Simulation summary

| Formula | Symmetry | System | Method | Remark | Result |
|---|---|---|---|---|---|
| monoclinic Mg₅VO₆ | C2/m, monoclinic | - | MVS | doubtful | hole mass (harmonic mean over directions) 5.549 m_e |
| Ta3W2Mo3 | Pmmm | +1% biaxial strain in the (001) plane | rev-vdW-DF2 | - | density of states within about 0.2 eV of the Fermi level 0.515 states/eV per atom; energy relative to the unstrained cell 4.622 meV/atom; mean in-plane stress, positive in tension 4.694 GPa |